Simulation summary

When Al replacing Bi in rhombohedral bismuth telluride (R-3m, no. 166) is calculated with r2SCAN+rVV10 with HSE06 band edges (remark: a further charge may be stable; this method missed its lab check), the only stable charge state q is 0.00 e.
When the O interstitial in tungstenite (tungsten disulfide) (P6<sub>3</sub>/mmc, no. 194) is calculated with DD-RSH-CAM (remark: a further charge may be stable; a lower state may be missing; this method missed its lab check), the only stable charge state q is 0.00 e.